{"formula": "dissociation of adsorbed SiH4 into adsorbed SiH3 and H on the Br-covered, Si-terminated TaSi2(10-12) surface (7.9 Br nm⁻²)", "case": "lateral cell area: 1.53 nm²", "xc": "harmonic transition-state theory on RPBE//rev-vdW-DF2", "remark": "the layer has a lower arrangement that the search missed; the surface itself rearranges; the layer rearranges into a higher form than its reference, and a lower one may exist; may include a further rebuilding of the surface; getting through the layer probably has a higher barrier", "log₁₀ of the reaction probability per gas-surface collision at 300 °C, without blocking by the layer": -19.4}
{"formula": "hydroxylated α-cristobalite SiO2(101) (single silanols, 4.9 OH/nm²)", "case": "band of the torsion of CH3 bonded to N (mixed with the skeletal bend at Hf bonded to three N and O; skeletal bend at N bonded to two C and Hf; one mode per cell) at the reacting site after the step Al-O-H* + Hf(NMe2)4 → Al-O-Hf(NMe2)3* + HNMe2 (earlier: AlMe3 monomer binds at O-H and loses Me as CH4, then H2O replaces the grafted group's Me with OH, releasing CH4 (twice)), A_cell = 1.6 nm²", "xc": "r2SCAN+rVV10", "remark": "not checked against measurements; the product may have lower forms; less sure, as it couples to atoms that were held", "per-cell infrared absorption intensity for light polarized normal to the surface [km/mol]": 0.7}
{"formula": "beta-Ga2O3", "case": "point defect Si_O, threefold-coordinated O site with two tetrahedral Ga neighbors, neutral charge state, Si relaxed off-center", "xc": "PBEsol (partly with r2SCAN force constants) + T-matrix", "remark": "not checked against measurements", "frequency of the lowest phonon-scattering resonance, sharp or broad, determined from scattering phase shifts [THz]": 2.6}
{"formula": "O in-diffusion at Al-terminated RuAl(100)", "case": "7 O adatoms per cell (9.8 per nm²), the least tightly bound one going from its lowest-energy adsorbed state to its lowest-energy absorbed state up to 2.15 Å deep, the rest staying on the surface", "xc": "rev-vdW-DF2 + harmonic transition-state theory", "remark": "not checked against measurements; the layer reconstructs the surface, and other reconstructions may be lower; a whole plane shifted sideways, so it may depend on the slab's size; rough, as the saddle is mainly a motion of other atoms; the saddle leads to a state with another adatom moved", "log10 of the rate coefficient in 1/s at 200 °C": 1.7, "log10 of the rate coefficient in 1/s at 300 °C": 3.7, "log10 of the rate coefficient in 1/s at 400 °C": 5.1}
{"formula": "otherwise clean AlSb(110)", "case": "reaction C2H5* → H* + C2H4(g) (β-hydride elimination; the group's β H atom goes to a surface Sb atom that is bonded to its site) at two bonded surface atoms (Al-C2H5 and bare Sb), 1.61 nm² cell", "xc": "transition-state theory on HSE06-D3(BJ)//r2SCAN+rVV10", "remark": "not checked against measurements; the products lie above the transition state", "log10 k (k in s⁻¹) at 400 °C": 0.2, "log10 k (k in s⁻¹) at 550 °C": 2.5, "log10 k (k in s⁻¹) at 700 °C": 4.1}
{"formula": "hydroxylated m-HfO2(-111) with 2.3 terminal and 2.3 bridging OH groups per nm²", "case": "band of the O-H stretch of hydrogen-bonded OH bonded to Hf and In (one mode per cell) at the reacting site after the step O-H* + InMe3 → O-InMe2* + CH4, A_cell = 1.3 nm²", "xc": "rev-vdW-DF2", "remark": "not checked against measurements; the product may have lower forms", "per-cell infrared absorption intensity for light polarized normal to the surface [km/mol]": 0.0}
{"formula": "BN", "sg": "#216", "case": "point defect Fe_B, overall spin moment 5 μB when the defect charge is 0, 4 μB when it is -1", "xc": "HISS", "remark": "such values missed their lab check", "photoluminescence linewidth at 0 K for recombination of a conduction-band electron with the defect in charge state 0 [eV]": 0.58, "emission FWHM at 0 K for hole capture in charge state -1 [eV]": 0.57}
{"formula": "hydroxylated monoclinic ZrO2(-111) surface (4.5 bridging OH/nm²)", "case": "Hf atom (in C6H17HfN2O; bonded to 2 N and O, and to 2 O of the surface) of the adsorbed product of the step O-Hf(NEtMe)3* + H2O → O-Hf(NEtMe)2(OH)* + HNEtMe (earlier: Hf(NEtMe)4 binds at O-H and loses NEtMe as HNEtMe), adsorbate coverage of 0.75 per nm²", "xc": "r2SCAN ΔSCF on r2SCAN+rVV10 geometries", "remark": "not checked against measurements; the product may have lower forms; less sure for a transition metal in a compound", "chemical shift of the Hf 4f7/2 binding energy relative to hafnium bonded to 4 nitrogen atoms in gaseous tetrakis(ethylmethylamido)hafnium [eV]": 0.19, "initial-state contribution to the Hf 4f7/2 core-level shift relative to Hf bonded to 4 N in gaseous Hf(NEtMe)4 [eV]": 0.91, "core-hole screening contribution to the Hf 4f7/2 BE shift, referenced to Hf bonded to 4 N in gaseous tetrakis(ethylmethylamino)hafnium [eV]": -0.72}
{"formula": "aqueous cleavage of the Si-N bond of Si(OPO(OH)2)(OH)2-NHSiH3 (a cluster model of nitride in phosphoric acid) by HF with HCl", "case": "explicit solvation by 3 extra waters, 1 molar etchant in preassociated form, associative channel", "xc": "ωB97M-V/SMD//B3LYP-D4", "remark": "this method missed its lab check; ωB97M-V's Si-N barriers are far below those from measured etch rates", "Δ‡G at 25 °C (greatest increase from the reactants or any preceding local minimum) [kJ/mol]": 19.2, "log10(k_Eyring/s⁻¹) per bond at 25 °C with 1 mol/L pre-associated etchant": 9.4}
{"formula": "Ir", "sg": "Fm-3m", "case": "free-standing 2.04 nm diameter [100] nanowire, 88 atoms per repeat", "xc": "r2SCAN", "remark": "this method missed its lab check on elements' work functions", "work function [eV]": 5.16}
{"formula": "the reaction Co(Cp)* + O* → Co(cyclo[CCHCHCHCH])* + OH* on Co(0001)", "xc": "harmonic transition-state theory on optB88-vdW//rev-vdW-DF2", "remark": "the same calculation in rev-vdW-DF2 missed its lab check on barriers; an adsorbate's ring lies on the surface, and has nearly left its metal", "log10 of the reverse rate constant in s⁻¹ at 300 °C, per site at unit coverages": 5.0}
{"formula": "SiO2 on 4H-SiC(11-20)", "case": "C atom (bonded to 3 Si at 1.77 to 1.78 Å; 2.1 Å from the defect's centre; 5.5 Å into the 4H-SiC from the interface) at a Si vacancy (charge -3; spin moment 1 μB; 3.8 Å into the 4H-SiC from the interface) in a stack", "xc": "PBEsol ΔSCF on HSE06 geometries", "remark": "atoms' shifts narrowly missed their lab check; one small model of the interface", "initial-state contribution to the C 1s core-level shift relative to the same atom without the defect [eV]": -2.49, "final-state relaxation contribution to the C 1s BE shift vs. the same atom with no defect [eV]": -0.36}
{"formula": "gas-phase ion-pair formation e⁻ + Ti(vinyl)(NMe2)3 → Ti(NMe2)3⁺ + C2H3⁻ + e⁻", "xc": "r2SCAN-D4//ωB97X-D3(BJ)", "remark": "not checked against measurements", "0 K thermochemical limit for the reaction [eV]": 8.04}
{"formula": "amorphous GaZnO_x (Ga/Zn = 5/1)", "case": "Ga atom (bonded to 4 O at 1.81 to 1.87 Å) (the 2nd highest in coupling of 3 such), melt-quench model no. 5, without defects", "xc": "HSE06 on r2SCAN geometries", "remark": "such values missed their lab check; a learned potential made the glass; the sign means little, as η is near 1", "nuclear quadrupole coupling constant C_Q of ⁷¹Ga [MHz]": -7.3}
{"formula": "wurtzite AlN", "sg": "#186", "case": "point defect Mo_Al, charge state +1, 2 unpaired electrons", "xc": "HSE06 (partly with r2SCAN force constants) + T-matrix", "remark": "not checked against measurements; the defect's scattering is probably a little low; a charged defect's resonance can depend on the cell's size; leaves out scattering by the defect's spin or reorientation", "frequency of the lowest phonon-scattering resonance, sharp or broad, determined from scattering phase shifts [THz]": 3.1}
{"formula": "the reaction SiH3Cl* → SiH3* + Cl* on Si-terminated tetragonal MoSi2(112) precovered with 6.5 Br per nm²", "case": "1.24 nm² cell", "xc": "harmonic transition-state theory on rev-vdW-DF2", "remark": "this method missed its lab check on clean surfaces' barriers; the surface itself rearranges; the layer rearranges into a higher form than its reference, and a lower one may exist; the layer has a lower arrangement that the search missed; the barrier may be too high, as the path starts above the reactants' lowest state", "log10 of the reverse rate constant in s⁻¹ at 300 °C, per site at unit coverages": -3.6}
{"formula": "amorphous InGaO_x (In/Ga = 1/5)", "case": "In atom (bonded to 6 O; 2.43 Å from the defect) at an O vacancy holding two H (charge +2; as one H on metal and a hydroxyl; the missing O was bonded to 3 Ga; nearest metals Ga at 1.9 Å, Ga at 2.2 Å, Ga at 2.3 Å, In at 3.5 Å and Ga at 3.7 Å)", "xc": "HSE06 on r2SCAN geometries", "remark": "such values missed their lab check, which had only other elements; a learned potential made the glass", "¹¹⁵In NQCC (C_Q) [MHz]": 217}
{"formula": "CH3CH(CH3)OH on Ru(0001) with 1.3 cod nm⁻² preadsorbed", "case": "1.59 nm² cell, cod: 1,5-cyclooctadiene", "xc": "RPBE//rev-vdW-DF2", "remark": "the same calculation in rev-vdW-DF2 missed its lab check on clean surfaces", "adsorption energy (negative values indicate binding) [eV]": 0.19}
{"formula": "gaseous InCl2(OPh)", "case": "name: dichloro(phenoxo)indium", "xc": "binary-encounter-Bethe (BEB) theory on Hartree-Fock orbitals with an ωB97M-V threshold", "remark": "this method missed its lab check", "σ_max (total electron-impact ionization) [Å²]": 22.6}
{"formula": "diamond cubic Si", "case": "Sb_Si–Se_Si center, global-minimum configuration found for each charge state", "xc": "r2SCAN", "remark": "the pair may not be bound", "relaxation volume in charge state +2 with the Fermi level at the valence band maximum [Å3]": 18.6, "defect relaxation volume in charge state +2 at E_F = E_CBM [Å3]": 13.0, "rate of change of the formation energy with equibiaxial tensile strain in (001), charge +2, Fermi level at the top of the valence band [meV/%]": -142, "dE_f/dε for uniaxial stress ∥ [110] (ε > 0 in tension, q = +2, E_F = E_VBM, min. over orientations) [meV/%]": -92, "maximum strain derivative of the defect formation energy over orientations, uniaxial tension along [110], charge state +2, Fermi level at the VBM [meV/%]": -42}
{"formula": "added Ni atom in a-TiO2", "case": "average of the lowest-energy sites of the cells", "xc": "PBEsol on r2SCAN geometries", "remark": "not checked against measurements; a learned potential made the glass", "(+2/+3) triple donor level above the valence band [eV]": 1.03}
{"formula": "pristine copper (111) substrate", "case": "O atom (bonded to C and Si; one of 3 alike) of intact adsorbed Si(OEt)4, adsorbate coverage of 0.67 per nm²", "xc": "r2SCAN+rVV10", "O–C bond length [angstrom]": 1.45, "O–Si bond length [angstrom]": 1.63, "vertical distance above the highest heavy atom of the adsorbate-free surface [angstrom]": 2.5}
{"formula": "uncovered (110) surface of SnO2 in the rutile structure", "case": "reaction Sn(acnac)2* + Hacnac(g) → Sn(acnac)3* + H* (on O) (acnac = 4-iminopent-2-en-2-olate) at a top Sn atom (originally bonded to 5 O), A = 1.29 nm² per surface cell", "xc": "RPBE//r2SCAN+rVV10", "remark": "not checked against measurements; a state may be metastable; crowded by its periodic images; sensitive to the slab's thickness", "ligand uptake energy (negative = exothermic) [eV]": 0.07}
{"formula": "an adlayer of vtms on Al/Cu-terminated η2-CuAl(001) (axes b < c < a)", "case": "1.48 nm² cell, vtms: vinyltrimethylsilane, SiC5H12", "xc": "rev-vdW-DF2", "remark": "not checked against measurements; the surface itself rearranges; a forced packing, past saturation", "average E_ads at 3.4 adsorbates/nm², negative for exothermic adsorption [eV]": -0.78}